With DFT (r2SCAN), we obtain for Rb4K2Be2O5 (C2/m) a Rb 4p electron count per atom (filled states) of 5.9, a band center ε_4p − E_VBM of occupied Rb states of -10.73 eV, a K 3p electron count per atom (filled states) of 6.0, a band center ε_3p − E_VBM of occupied K states of -13.31 eV, an O 2p electron count per atom (filled states) of 5.3 and a band center ε_2p − E_VBM of occupied O states of -1.22 eV.

With DFT (r2SCAN), we obtain for NiRh3Ga4 (Fmmm) a lightness in the CIE L*a*b* color space of 73, a redness (a*) of 1, a CIELAB b* of 1 and a C* of 1.

With DFT (r2SCAN), we obtain for Ti2CrAg (P4/mmm) an ω_p of 3.77 eV, a root mean square (RMS) electron velocity on the Fermi surface of 3.71 ×10⁵ m/s, a resistivity–mean free path product (ρλ) of 14.0 ×10⁻¹⁶ Ω m², a minimum plasma energy ħω_p of 2.99 eV, a Drude plasma energy (maximum over directions) of 4.11 eV and a resistivity–mean free path product along the best axis of 12.1 ×10⁻¹⁶ Ω m².

With DFT (r2SCAN), we obtain for Ca3O2(AsO4) (Cmc2_1) a c-axis hole effective mass of 1.7 m0 and a hole effective mass along a of 6.7 m0.

With r2SCAN+rVV10, we obtain for C9H11NOS (P-1) a ΔH_f of -0.14 eV/atom.

Calculations on Ag3ZrTe4 (P-43m) with r2SCAN+rVV10 yield a Fermi-level density of states g(E_F) in the presence of SOC of 0.85 per eV per atom.

With DFT (r2SCAN), we obtain for EuPdSbO6 (P-31c) a modulus of the oxygen nuclear quadrupole coupling e²Qq/h of 7.29 MHz and a highest NQR transition frequency for O of 2.04 MHz.

With DFT (r2SCAN), we obtain for ScPd5Au2 (Pbam) an ω_p of 3.90 eV, a root mean square (RMS) electron velocity on the Fermi surface of 5.94 ×10⁵ m/s, a resistivity–mean free path product (ρλ) of 20.5 ×10⁻¹⁶ Ω m², a minimum plasma energy ħω_p of 3.05 eV, a Drude plasma energy (maximum over directions) of 4.54 eV and a resistivity–mean free path product along the best axis of 15.8 ×10⁻¹⁶ Ω m².

With r2SCAN+rVV10, we obtain for C8H5BrN4 (P21/c) a VB1–VB2 splitting of 0.00 eV.

Calculations on Ca3In2Sb4 (Pnnm) with r2SCAN+rVV10 yield an E_above_hull of 4 meV/atom, an E_coh of 3.40 eV/atom, a mass density of 5.04 g cm⁻³ and a formation energy per atom including spin-orbit coupling of -0.832 eV/atom.

Calculations on MgSi (P2_1/m) with DFT (r2SCAN) yield a Si-3p N(E_F) per eV per Si atom of 0.24.

Calculations on Li6CoFe(CO3)2(PO4)2 (Pm) with hybrid DFT (HSE06) yield a computed VBM–CBM gap of 3.41 eV.

With DFT (r2SCAN), we obtain for LaPdZn2 (Cmcm) a minimum palladium–zinc bond distance d_min of 2.67 Å and a minimum lanthanum–palladium bond distance d_min of 2.81 Å.

Calculations on Gd2Si2O7 (Pnma) with DFT (r2SCAN) yield a Gd 5d electron count per atom (filled states) of 1.1, a band center ε_5d − E_VBM of occupied Gd states of -2.72 eV, a Gd 4f electron count per atom (filled states) of 7.1, a band center ε_4f − E_VBM of occupied Gd states of -2.11 eV, a Si 3p electron count per atom (filled states) of 0.9 and a band center ε_3p − E_VBM of occupied Si states of -3.81 eV.

With r2SCAN+U+rVV10, we obtain for CuCl2·2H2O (Pmna) a maximum spin moment within an atomic sphere of 0.71 μ_B and an altermagnetic stabilisation energy, min E_other − min E_AM of -2.0 meV per magnetic atom.

Calculations on RbTlMgF6 (Imma) with DFT (r2SCAN) yield an electric field gradient (EFG) V_zz at magnesium nuclei of -1.94 ×10²¹ V/m², an electric field gradient asymmetry η at the magnesium nucleus of 0.04, a modulus of the magnesium nuclear quadrupole coupling e²Qq/h of 9.31 MHz and a highest NQR transition frequency for Mg of 2.79 MHz.

With r2SCAN+U, we obtain for TlCrWO6 (P312) a m* of holes parallel to the (001) plane of 4.3 m0 and a c-axis hole effective mass of 10 m0.

Calculations on BaAs2Te4 (Fdd2) with r2SCAN+rVV10 yield an electric field gradient (EFG) V_zz at barium nuclei of -5.90 ×10²¹ V/m², an electric field gradient asymmetry η at the barium nucleus of 0.62, a modulus of the barium nuclear quadrupole coupling e²Qq/h of 33.7 MHz, a highest NQR transition frequency for Ba of 17.9 MHz, an electric field gradient (EFG) V_zz at arsenic nuclei of -14.1 ×10²¹ V/m² and an electric field gradient asymmetry η at the arsenic nucleus of 0.16.

Calculations on V5Cr4Ru (P4/mmm) with DFT (r2SCAN) yield a Fermi-level density of states of 0.69 per eV per atom.

Calculations on Na3Ce2SmS6 (C2/m) with DFT (r2SCAN) (remark: 4f levels left out) yield an E_above_hull of 1 meV/atom, a mass density of 3.91 g cm⁻³ and a M_tot (excl. Sm 4f) of 2 μB per formula unit.

Calculations on CrPSe2S2 (C2/m) with r2SCAN+rVV10 yield a mean Cr Bader volume of 10.2 Å^3, a mean P Bader volume of 12.7 Å^3, a mean Se Bader volume of 30.0 Å^3 and a mean S Bader volume of 24.2 Å^3.

With r2SCAN+rVV10, we obtain for LaAgTe2 (P2/m) a computed VBM–CBM gap of 1.22 eV.

With DFT (r2SCAN), we obtain for CsPt(PO4)2 (R-3) a Fermi-level density of states of 0.28 per eV per atom.

Calculations on Ti6NiGa2 (P-62m) with DFT (r2SCAN) yield an average Ti Bader charge of 0.94 e, an average Ni Bader charge of -2.21 e and an average Ga Bader charge of -1.71 e.